First-principles data

SevenNet-0 (machine-learned potential) run on Cr12Co3Ru (space group Fm-3) finished: cell volume per atom = 11.7 Å³ per atom
hybrid DFT (HSE06) run on rhombohedral NaF₃ (space group R-3m, no. 166) finished: formation energy per atom = -1.30 eV atom⁻¹
DFT-PBEsol run on B2 DyCd(110) surface, t_film = 10.5 Å finished: total magnetic moment per atom = 2.31 μB/atom
hybrid DFT (HSE06) run on FrLiMgTe2 (space group I-4m2), (100) surface, 11.5 Å film finished: E_surf = 0.41 J m⁻²
hybrid DFT (HSE06) run on cubic LuCu₆O₈ (space group Fm-3m, no. 225) finished: Hill-averaged Poisson ratio = 0.360
DFT (LDA) run on Hf3Zr3CoIn2 (space group P-62m) finished: density of electronic states g(E) within roughly 0.4 eV on either side of the Fermi level = 1.071 states/eV per atom
hybrid DFT (HSE06) run on rhombohedral Sc₈C₃O (space group R-3m, no. 166), neutral vacancy on the Sc sublattice (V(Sc)) (next to 2 C and 1 O), simulation box of 48 atoms finished: density of electronic states g(E) within roughly 0.4 eV on either side of the Fermi level = 0.376 states/eV per atom
SevenNet-l3i5 (machine-learned potential) run on RuFe2Al3 (space group P4/mmm), (110) surface, 6.2 Å film finished: E_surf = 1.95 J m⁻²
hybrid DFT (HSE06) run on hexagonal Y₂AuCuSi₂(11-20) surface (space group P-6m2, no. 187), t_film = 4.2 Å finished: calculated minimum direct band gap = 0.744 eV
MACE-MPA-0 (machine-learned potential) run on tetragonal Ti₅Al₁₁ (space group P4mm, no. 99), neutral vacancy on the Al sublattice (V(Al)) (site 5 of 7), supercell of 32 atoms, under titanium-rich conditions finished: defect formation enthalpy ΔH_f = 1.62 eV
DFT-PBEsol run on triclinic La₆P₃As₂Bi (space group P-1, no. 2) finished: calculated ε(lowest unoccupied) − ε(highest occupied) = 0.000 eV
DFT (r2SCAN) run on MgCd2HgS4 (space group P3m1), neutral Mg vacancy, 32-atom cell, from the pure elements finished: defect formation enthalpy ΔH_f = 6.14 eV
r²SCAN+D3(BJ) run on trigonal HgB₂C₈N₈ (space group P-3m1, no. 164) finished: cell volume per atom = 16.4 Å³ per atom
TPSS run on triclinic InGa₂BNP₃ (space group P1, no. 1) (remark: doubtful: it includes the strain energy of another functional's geometry) finished: mixing enthalpy with respect to Cm Ga₃BNP₃ and Cm In₃BNP₃ = 35.51 meV/atom
MS-B86bl run on tetragonal Pd₃AgCu₂ (space group P4/mmm, no. 123), neutral H in an interstitial position (Hᵢ), vs. pure elements, 24 atoms/cell (remark: doubtful: it includes the strain energy of another functional's geometry) finished: defect formation enthalpy ΔH_f = 0.05 eV
MACE-MPA-0 (machine-learned potential) run on monoclinic CoCu₂Al₄(010) surface (space group Cm, no. 8), t_film = 4.1 Å finished: E_surf = 1.50 J m⁻²
PBEsol+DMFT run on Ti₆Bi₂N, (0001) slab, ~14 Å thick, indexed on the ordered crystal's axes, outermost Bi replaced by Sb finished: maximum long-time d-shell magnetic moment in the paramagnetic phase = 0.474 μB, maximum short-time (τ = 0) d-shell moment = 1.716 μB, quasiparticle mass enhancement = 1.398
PET-OMat-S (machine-learned potential) run on orthorhombic VCu₅Al₂ (space group Pmmm, no. 47), neutral Al antisite on the Cu site (Al(Cu)) (next to 8 Cu), vs. pure elements, 32 atoms/cell finished: defect formation enthalpy ΔH_f = -0.36 eV
DFT-PBEsol run on AuCoS2 (space group R-3m), (10-10) surface, 4.8 Å film (remark: doubtful) finished: electron work function = 5.57 eV
DFT (LDA) run on tetragonal B5N2P2As (space group No. 119), Zn on the B site (next to 2 N), 1 of 25 replaced finished: calculated maximum gap around the Fermi energy = 0.226 eV, calculated ε(lowest unoccupied) − ε(highest occupied) = 0.000 eV
DFT (r2SCAN) run on tetragonal Fe₂CoPtNi₂ (space group P4mm, no. 99) (remark: doubtful: it includes the strain energy of another functional's geometry) finished: formation energy per atom = -0.06 eV atom⁻¹
DFT-PBEsol run on monoclinic Sn₂SiSe₂S₂ (space group Cm, no. 8) finished: cell volume per atom = 27.1 Å³ per atom
hybrid DFT (HSE06) run on triclinic RbSbS₂ (space group P-1, no. 2), Bi substituting for S (Bi(S)) (site 1 of 4), 1 in every 16 substituted finished: calculated maximum gap around the Fermi energy = 0.963 eV, calculated ε(lowest unoccupied) − ε(highest occupied) = 0.963 eV, net magnetic moment of the simulation cell (spin only) = 1 μB, maximum local spin moment = 0.440 μB
DFT (r2SCAN) run on rhombohedral LaAg₂Zn(11-20) surface (space group R-3m, no. 166), t_film = 9.1 Å finished: density of electronic states g(E) within roughly 0.2 eV on either side of the Fermi level = 0.738 states/eV per atom
hybrid DFT (HSE06) run on tetragonal Cd₄SnSe₅(001) surface (space group I4/mmm, no. 139), t_film = 14.2 Å finished: calculated energy band gap = 0.00 eV
DFT (LDA) run on tetragonal Sc₂HfCu(110) surface (space group P4/mmm, no. 123), t_film = 6.7 Å (remark: doubtful: it includes the strain energy of another functional's geometry) finished: E_surf = 1.64 J m⁻²
r²SCAN+D3(BJ)-ATM run on rhombohedral Pd₆Ag₂Cu₃ (space group R-3m, no. 166), Pt substituting for Pd (Pt(Pd)) (next to 6 Cu and 6 Pd), 16.7% Pt doping finished: density of electronic states g(E) within roughly 0.4 eV on either side of the Fermi level = 0.671 states/eV per atom
DFT-PBEsol run on monoclinic V₅S₈ (pentavanadium octasulfide) (space group C2/m, no. 12), La substituting for vanadium (La(V)) (site 3 of 3), 1 in every 10 substituted (remark: doubtful: it relaxed to a cell whose proportions differ from the given one's by over 8%) finished: substitution energy E_sub = -0.01 eV
optB88-vdW run on monoclinic InPd₂SnBi (space group C2/m, no. 12) finished: formation energy per atom = -0.28 eV atom⁻¹
DFT-PBEsol run on tetragonal LaPd₅Ag₂ (space group I4/mmm, no. 139) finished: formation energy per atom = -0.40 eV atom⁻¹
r²SCAN+rVV10 run on M-type lutetium tantalate, Al substituting for Ta (Al(Ta)), 1 in every 4 substituted finished: net magnetic moment of the simulation cell (spin only) = 2 μB, maximum local spin moment = 0.654 μB
hybrid DFT (HSE06) run on monoclinic KICl₂ (potassium dichloroiodate) (space group C2/c, no. 15), (001)-oriented surface, t_film = 17.3 Å finished: E_vac − E_CBM = 3.55 eV